| crystal | symmetry | case | functional | calculated smallest direct gap [eV] | observed |
|---|---|---|---|---|---|
| ordered Sn$_{0.25}$Si$_{0.75}$ | P$\bar{4}$m2 | - | GW (G0W0@PBE) | 0.910 | - |
| Pb3HfZr2O9 | P3m1 | +3% biaxial strain in the (0001) plane | PBEsol | 2.882 | - |
| HfSnS$_{2}$Se$_{2}$ | P3m1 | - | HSE06@PBE | 2.050 | - |
| tetragonal AgGaS$_{2}$ | - | - | TPSS | 1.236 | band gap 2.6 eV (chalcopyrite, direct, approximate) |